Computed values

compound, symmetry, theory, remark, ΔE_mix vs. R3c ZnTiO3 and R3c ZnGeO3 [meV atom⁻¹]
rhombohedral TiZn2GeO6, R3, DFT (LDA), doubtful: it includes the strain energy of another functional's geometry, -7.106